Simulation summary

Task: estimate the DFT-r2SCAN result for monoclinic RhNiAl2 (space group Cm).
Answer: ⟨dNN⟩ (Rh site, 13-fold coordination) 2.685 angstrom